Simulation summary

β-Si3N4(0001) (6.0 NH2/nm², 6.0 NH/nm²), surface N atom (bonded to 2 H and Si, and to Zr of the adsorbate; 0.1 Å above the adsorbate-free surface's top heavy atom) beside the adsorbed product of the step N-Zr(NEtMe)3* + NH3 → N-Zr(NH2)(NEtMe)2* + HNEtMe (earlier: Zr(NEtMe)4 binds at N-H and loses NEtMe as HNEtMe), surface concentration Γ = 0.67 nm⁻² by r2SCAN+rVV10 (remark: the product may have lower forms) -> shortest bond length N-H 1.01 Å, longest bond length N-H 1.02 Å, bond length N-Si 1.76 Å, bond length N-Zr (to the adsorbate) 2.61 Å